[DFT (LDA)] Sc2YAlO6 (space group P-6m2), at 16 GPa (remark: doubtful): mh* (harmonic average over directions) = 1.920 m₀